Simulation summary

crystal; space group; case; theory; volume [Å³ per atom]
La₂CrNiO₆; R3̄; -; MACE-MPA-0 (machine-learned potential); 12.1
Sn₂Si₃Ge₅; Imm2; +2% biaxial strain parallel to (001); PBE; 25.4
SrPbO₂; R3̄m; external pressure of 4 GPa; PET-MAD-S 1.6 (machine-learned potential); 16.8
Li₂CoMn₃O₈; R3m; -; MACE-MPA-0 (machine-learned potential); 10.3
ZrTiSiGe; Pmm2; -; PBE; 17.3
Cs₄Ni₆AuPb₂; R3̄m; -; PBE; 28.0
PbZnS₂; R3̄m; -; PET-MAD-S 1.6 (machine-learned potential); 21.0
SmLaRh₂Pt₂; Imm2; -1.5% biaxial strain parallel to (001); PBEsol; 18.2
Sr2TiHfO6; P4/mmm; -; PBEsol; 13.0
RuCu₃; P4/mmm; -; vdW-DF; 13.2
wurtzite GaSb; P63mc; started as Cmc21; PET-MAD-S 1.6 (machine-learned potential); 28.9
TiRuIrAl; P4mm; external pressure of 9 GPa; optB88-vdW; 13.7